## hydroxylated monoclinic ZrO2(-111), with 4.5 bridging OH per nm², C atom (bonded to 2 F and 2 C; one of 4 alike) of intact adsorbed octafluorocyclobutane, coverage 0.75 per nm²
r2SCAN+rVV10 results
min. C-F bond distance: 1.33 Å
length of the longest carbon–fluorine bond: 1.34 Å
bond distance R(C–C): 1.57 Å
vertical position with respect to the top non-H surface atom prior to adsorption: 3.3 Å